First-principles data

| Formula | Space group | Method | Result |
|---|---|---|---|
| GaSiTe3 | P-31m | HSE06 | calculated monolayer band gap 1.10 eV |
| AlSe | P-6m2 | HSE06 | calculated monolayer band gap 2.68 eV |
| monoclinic PbTiO3 | C2/m | HSE06 | calculated monolayer band gap 4.00 eV |
| rhombohedral Bi2SeS2 | R-3m | HSE06 | calculated monolayer band gap 1.71 eV |
| Na2Zr(OH)6 | P-3 | HSE06 | calculated monolayer band gap 5.82 eV |
| NpSe2Br2 | C2/m | HSE06 | calculated monolayer band gap 1.76 eV |
| Li3PoO3(OH) | P21/m | HSE06 | calculated monolayer band gap 4.86 eV |
| rhombohedral Te2O3F3 | R-3 | HSE06 | calculated monolayer band gap 4.30 eV |
| rhombohedral KFe(CO)3(CN)3 | R-3 | r2SCAN+rVV10 | calculated monolayer band gap 4.99 eV; calculated minimum direct band gap of the monolayer 4.99 eV |
| RhBr3 | C2/m | HSE06 | calculated monolayer band gap 2.92 eV |
| triclinic Np3O8F2 | P-1 | r2SCAN+rVV10 | calculated monolayer band gap 1.29 eV; calculated single-layer minimum direct Eg (same spin channel) 1.31 eV; calculated Eg (monolayer, with SOC) 0.90 eV |
| tetragonal SrSbSe2F | P4/nmm | HSE06 | calculated monolayer band gap 0.22 eV |
| NbS2Br2 | C2/m | HSE06 | calculated monolayer band gap 2.62 eV |
| triclinic ThS2Br2 | P-1 | HSE06 | calculated monolayer band gap 3.34 eV |
| Yb(OH)2Cl | P21/m | r2SCAN+rVV10 | calculated monolayer band gap 0.71 eV; calculated Eg (monolayer, with SOC) 0.75 eV |
| monoclinic TeO3 | C2/m | r2SCAN+rVV10 | calculated monolayer band gap 3.38 eV; calculated minimum direct band gap of the monolayer 3.67 eV; calculated Eg (monolayer, with SOC) 3.39 eV |